DFT results

compound & space group & system & theory & remark & result \\
\hline
Nb substituting for Pd in freestanding pentagonal-structured monolayer PdSe2 & - & - & r²SCAN+rVV10 + spin-orbit coupling & the same atoms are lower as another defect; such values missed their lab check & transition level above valence band (0/-1) 1.39 eV; transition level below conduction band (0/-1) 0.21 eV; transition level relative to the vacuum level (0/-1) -4.22 eV; transition level above valence band (-1/-2) 2.55 eV; transition level below conduction band (-1/-2) -0.95 eV; transition level relative to the vacuum level (-1/-2) -3.05 eV \\
arsenic atom replacing molybdenum in a free-standing 2H-MoS2 monolayer & - & - & rev-vdW-DF2 & such values missed their lab check & transition level above valence band (-1/-2) 2.34 eV; transition level below conduction band (-1/-2) -0.61 eV; transition level relative to the vacuum level (-1/-2) -3.82 eV \\
4H-SiC & - & B_C–Mg_Si pair, quasi-cubic (k) C and Si sites, total magnetic moment 0 μ_B for q = -1 and 1 μ_B for q = -2, metastable configuration for q = -1 & r2SCAN meta-GGA & this method missed its lab check & transition level above valence band (-1/-2) 1.40 eV; transition level below conduction band (-1/-2) 1.21 eV \\
ZnInGaO4 & R3m & Ca on Ga's site & DD-RSH-CAM & the carriers may be the host's own; a charge may not be stable; the host's gap may be too wide; this method missed its lab check & transition level above valence band (+1/0) 1.20 eV; transition level below conduction band (+1/0) 3.28 eV \\